Simulation summary

Q: What does PBEsol give for the As_Se defect (site 3 of 3) in Mg3S5Se3Zn5 [Pm] (1/6 substitution)?
A: The substitution energy is 2.21 eV.

Task: estimate the HSE06 result for the Lu_Sc defect (next to 8 Mg and 6 Sc) in intermetallic CaMg5Sc4 [P4/mmm] (1/16 substitution).
Answer: substitution energy -0.03 eV

Q: What does HSE06 give for the Cu_Cd defect (site 2 of 2) in ordered Cd0.4Zn0.6Te [Cm] (1/6 substitution) (remark: doubtful: it includes the strain energy of another functional's geometry)?
A: The substitution energy is 1.52 eV.

Q: What does WC give for Au substituting for Pd (site 3 of 3) in La2Pd4InSi3 [P-4m2] (1 in 16) (remark: doubtful: it includes the strain energy of another functional's geometry)?
A: The substitution energy is 0.45 eV.

Q: What does PBEsol give for Pt substituting for Ge (site 2 of 3) in CaGeO3 wollastonite [P-1] (1 in 6)?
A: The substitution energy is 6.01 eV.

Q: What does WC give for the In_Ga defect (site 2 of 2) in ordered Ga0.75Al0.25P [I-42m] (1/15 substitution) (remark: doubtful: it includes the strain energy of another functional's geometry)?
A: The substitution energy is 0.41 eV.

Task: estimate the PBEsol result for the Be_B defect (5-fold site) in magnesium tetraboride [Pnma] (1/32 substitution) (remark: doubtful).
Answer: substitution energy 1.64 eV

Q: What does PBEsol give for Co substituting for Ge in A15 Mo3Ge [Pm-3n] (1 in 8)?
A: The substitution energy is 0.86 eV.

Task: estimate the PBEsol result for Ta substituting for V in Ti2VFe [P4/mmm] (1 in 8).
Answer: substitution energy 0.04 eV

Task: estimate the r2SCAN result for the Ni_Ir defect in intermetallic Mg3Ir2Cu [C2/m] (1/8 substitution).
Answer: substitution energy 0.52 eV

Q: What does HSE06 give for Ti substituting for V (site 1 of 2) in V5MoSi2 [P-4m2] (1 in 20)?
A: The substitution energy is 0.45 eV.

Task: estimate the PET-OMat-S (machine-learned potential) result for the Pt_In defect in 3R-copper indium oxide (1/7 substitution).
Answer: substitution energy 3.48 eV